First-principles data

Q: What does LDA give for a (10-10) film of ZnS (about 10 Å thick, with Te for the outermost S)?
A: The ionization potential is 4.67 eV.